Within rev-vdW-DF2, Cl/MoSi2(112) (tetragonal, Si termination, F precoverage 16.9 nm⁻²) (cell cross-section 1.24 nm^2) (remark: the surface itself rearranges; the layer rearranges into a higher form than its reference, and a lower one may exist; the layer has a lower arrangement that the search missed; may include a further rebuilding of the surface) is found to have a d(Cl_ads–Si_surf), shortest of 2.06 Å.
Within rev-vdW-DF2, Cl/NiSi2(111) (adatom, Si-terminated surface, preadsorbed CH3 at 3.5 nm⁻²) (cell cross-section 1.15 nm^2) is found to have a d(Cl_ads–Si_surf), shortest of 2.13 Å.